Crystal; Space group; Theory; Remark; ω_max(Γ) [cm-1]
Co1 Rh5 Sn4 Zr4; Pm; PET-OMat-S (machine-learned potential); without LO-TO splitting; 218